Computed values

- C4H8N10O8 [P-1], +3% biaxial strain in the (001) plane, other dimensions held: r²SCAN+D3(BJ) (remark: doubtful) hole mass (harmonic mean over directions) 8.037 m_e
- Mg<sub>4</sub>Nb<sub>2</sub>Se<sub>9</sub> [P6<sub>3</sub>/m]: GW (G0W0 from r²SCAN) calculated smallest direct gap 2.004 eV
- manganese disilicide [P4/mmm]: r2SCAN meta-GGA lowest optical phonon at the zone centre (negative if imaginary) 219.8 cm⁻¹
- Pt10AlGaAs2 [I4/mmm]: BEEF-vdW formation energy -0.41 eV per atom
- PbZnS<sub>2</sub>O<sub>8</sub> [P-3], lattice fixed to that of BaZnS<sub>2</sub>O<sub>8</sub>: DFT (PBEsol) mean electron effective mass 0.81 electron masses
- Ba<sub>4</sub>NiP [P2/m]: DFT (PBEsol) density of states within about 0.2 eV of the Fermi level 0.698 states/eV per atom
- PuIn<sub>2</sub> [Fd-3m]: HISS volume 25.3 Å³ per atom
- C<sub>6</sub>H<sub>3</sub>Cl<sub>3</sub> [C2/c]: rVV10 calculated band gap 3.44 eV
- CrAu<sub>5</sub> [C2/m], uniaxial strain ε = +2% along [001]: BEEF-vdW net magnetic moment 0.00 μB per atom
- Mg2TiS4 [P-3m1]: GLLB-SC mean electron effective mass 0.70 electron masses
- Pt<sub>4</sub>CuZn<sub>3</sub> [I4/mmm]: PET-OMat-S (machine-learned potential) (remark: without LO-TO splitting) highest zone-center phonon frequency 211 cm⁻¹
- Bi3Se4 [R-3m], -3% biaxial strain in the (0001) plane, other dimensions held: DFT-LDA density of states within about 0.2 eV of the Fermi level 0.464 states/eV per atom, energy relative to the unstrained cell 23.75 meV/atom, mean in-plane stress, positive in tension -4.915 GPa